DFT results

Compound; Symmetry; Theory; Remark; Energy relative to the Pmc21 order [meV/atom]
MgCdS2; Cm; r²SCAN; -; 2.651
Ca₂Mg₂SiGe; Pmn2₁; MACE-MPA-0 (machine-learned potential); -; -0.307
TiNbCo₂Cu; Ama2; r2SCAN+rVV10; doubtful: it includes the strain energy of another functional's geometry; -2.584
Ti₂PtSiGe; I4/m; HSE06; doubtful: it includes the strain energy of another functional's geometry; 9.434
MgCdTe2; Pmn21; BEEF-vdW; doubtful: it includes the strain energy of another functional's geometry; -0.170
ordered Mg₀.₅Zn₀.₅Se; Pmn2₁; SG4; -; -0.176